r²SCAN predicts that AgCuAlInTe4 (I-4, tetragonal) has a bulk modulus B0 of 49 GPa.

r²SCAN predicts that BaGeV2O8 (P-3m1, trigonal) has a bulk modulus B0 of 85 GPa.

MACE-MPA-0 (machine-learned potential) predicts that Li2AgAsI6 (R-3, rhombohedral) has a bulk modulus B0 of 16 GPa.

GGA-PBEsol predicts that CsHgInCl6 (P312) has a bulk modulus B0 of 16 GPa.

r²SCAN gives Sn3CdS4 (Pm-3m, cubic) (using the Sn3ZnS4 cell parameters) a bulk modulus B0 of 75 GPa.

PET-OMat-S (machine-learned potential) gives In7AlN4P4 (P3m1, trigonal) a bulk modulus B0 of 80 GPa.

r²SCAN gives LiZrRhPb (F-43m, cubic) a bulk modulus B0 of 124 GPa.

PET-OMat-S (machine-learned potential) predicts that FeAuPdMn (I-4m2, tetragonal) has a bulk modulus B0 of 67 GPa.

GGA-PBEsol predicts that Zr5Mo2 (I4/mmm, tetragonal) has a bulk modulus B0 of 122 GPa.

rVV10 gives C22H32Se4 (P-1, triclinic) a bulk modulus B0 of 13 GPa.

PET-OMat-S (machine-learned potential) gives MnFeB8 (P2/m, monoclinic) a bulk modulus B0 of 257 GPa.

PET-OMAD-S (machine-learned potential) predicts that Au2AgCu2Sn2 (C2/m, monoclinic) has a bulk modulus B0 of 101 GPa.

optB88-vdW gives As (Pm-3m, cubic) (remark: doubtful) a bulk modulus B0 of 77 GPa. In experiments on As (R-3m), the bulk modulus is 59 GPa.

rVV10 predicts that C10H2I2O2S2 (C2/c, monoclinic) has a bulk modulus B0 of 14 GPa.

r²SCAN predicts that Rh2Al2Si (P-3m1, trigonal) has a bulk modulus B0 of 182 GPa.

GGA-PBEsol gives LaPtSn (F-43m, cubic) a bulk modulus B0 of 88 GPa.

GGA-PBEsol gives Y3In2N5 (Immm, orthorhombic) a bulk modulus B0 of 168 GPa.

MACE-MPA-0 (machine-learned potential) predicts that AgSc2CSn (P4/mmm, tetragonal) has a bulk modulus B0 of 100 GPa.

LDA gives TaMo2 (Fd-3m, cubic) a bulk modulus B0 of 260 GPa.

SevenNet-l3i5 (machine-learned potential) predicts that Li3NpO4 (Fmmm, orthorhombic) has a bulk modulus B0 of 87 GPa.

GGA-PBEsol gives Mg2Cu2BiSb (P-4m2, tetragonal) a bulk modulus B0 of 69 GPa.

GGA-PBEsol gives Ta8Ru3Cu (P4/mmm, tetragonal) a bulk modulus B0 of 241 GPa.

HSE predicts that ScInGe (Cmcm, orthorhombic) has a bulk modulus B0 of 75 GPa.

rev-vdW-DF2 gives CuHS (Aem2, orthorhombic) a bulk modulus B0 of 18 GPa.